Calculations on CaPd3Bi intermetallic (space group Imma) with DFT-r2SCAN yield a 4d orbital population per Pd atom (occupied states) of 9.5, a band center ε_4d − EF of occupied Pd states of -2.70 eV, a 6s orbital population per Bi atom (occupied states) of 1.7, a band center ε_6s − EF of occupied Bi states of -11.58 eV, a 6p orbital population per Bi atom (occupied states) of 3.6 and a band center ε_6p − EF of occupied Bi states of -3.44 eV.